DFT results

With r2SCAN+SOC, we obtain for a neutral Zr monovacancy (6-fold site) in Hf2Zr3N4 in P-3m1 (cell size N_atoms = 36) an electronic density of states near the Fermi level (within about 0.4 eV) of 0.343 states/eV per atom.
With r2SCAN+SOC, we obtain for Rh2AsBi in P21/c an electronic density of states near the Fermi level (within about 0.4 eV) of 0.529 states/eV per atom.
With rev-vdW-DF2, we obtain for a neutral Ru monovacancy in Hf2RuGe2 in P4/mbm (cell size N_atoms = 30) an electronic density of states near the Fermi level (within about 0.4 eV) of 0.381 states/eV per atom.
With TM, we obtain for Sr2MnCu3As4 in P-4m2 (remark: not the ground state) an electronic density of states near the Fermi level (within about 0.4 eV) of 0.302 states/eV per atom, a degree of spin polarisation around E_F of -9.17 % and a highest spin moment of any atom of 3.969 μ_B.